compound; symmetry; system; functional; result
Zn3CuS4; P-43m; +2% uniaxial strain along [111]; DFT-PBEsol; "density of states within about 0.2 eV of the Fermi level 0.572 states/eV per atom; energy relative to the unstrained cell 2.156 meV/atom; uniaxial stress, positive in tension 1.912 GPa"
hexagonal LuAl2; P6/mmm, no. 191; -; mBEEF; "density of states within about 0.2 eV of the Fermi level 0.367 states/eV per atom; mean Fermi velocity 6.405 10⁵ m/s"